First-principles data

reaction AlH(Cp)* → Al(Cp)* + H* on Al-terminated NiAl(100) / rev-vdW-DF2 (remark: this method missed its lab check; an adsorbate's ring lies on the surface, and has nearly left its metal) / reaction barrier measured from the adsorbed reactant 0.64 eV